{"formula": "α-cristobalite SiO2(101) with 4.9 single silanols per nm²", "case": "band of the antisymmetric C-H stretch of CH3 bonded to Si (6 modes per cell) at the reacting site before the step O-SiMe3* + MoO2Cl2 → O-MoO2Cl* + SiMe3Cl (earlier: SiMe3(NMe2) binds at O-H and loses NMe2 as HNMe2), 1.6 nm² cell", "xc": "r²SCAN+rVV10", "remark": "such values missed their lab check in r2SCAN+rVV10", "harmonic vibrational frequency of the band's lowest mode [cm⁻¹]": 3089, "ν̃_harm of the band's highest-wavenumber component [cm⁻¹]": 3098, "band position in the harmonic approximation with the electric vector perpendicular to the surface [cm⁻¹]": 3097, "harmonic IR band position for light polarized parallel to the surface [cm⁻¹]": 3091}
{"formula": "Si0.5Ge0.5(100), dimers OH-terminated on Si and H-terminated on Ge, alternating sides along the row", "case": "band of the bend of GeH bonded to Ge and two Si (2 modes per cell) at the reacting site before the step O-H* + MoO2Cl2 → O-MoO2Cl* + HCl, 1.2 nm² cell", "xc": "r²SCAN+rVV10", "remark": "one random arrangement of the alloy", "harmonic vibrational frequency of the band's lowest mode [cm⁻¹]": 546, "ν̃_harm of the band's highest-wavenumber component [cm⁻¹]": 568}
{"formula": "β-Si3N4(0001) with 6.0 NH2 and 6.0 NH per nm²", "case": "band of the scissor of NH2 bonded to Hf (mixed with the scissor of NH2 bonded to Hf and Si; 2 modes per cell) at the reacting site after the step N-H* + N-Hf(NH2)3* → (N)2Hf(NH2)2* + NH3 (earlier: HfCl4 binds at N-H and loses Cl as HCl, then NH3 replaces the grafted group's Cl with NH2, releasing HCl (three times)), 1.5 nm² cell", "xc": "r²SCAN+rVV10", "remark": "such values missed their lab check in r2SCAN+rVV10; the product may have lower forms", "harmonic vibrational frequency of the band's lowest mode [cm⁻¹]": 1535, "ν̃_harm of the band's highest-wavenumber component [cm⁻¹]": 1541}
{"formula": "Ru(0001), with a quarter layer of O in hcp hollows (2×2)", "case": "band of the symmetric C-H stretch of CH3 bonded to Si (3 modes per cell) at the reacting site after the step SiMe3(NMe2) → SiMe3* + NMe2*, 1.0 nm² cell", "xc": "r²SCAN+rVV10", "remark": "such values missed their lab check in r2SCAN+rVV10; the product may have lower forms", "harmonic vibrational frequency of the band's lowest mode [cm⁻¹]": 3000, "ν̃_harm of the band's highest-wavenumber component [cm⁻¹]": 3009}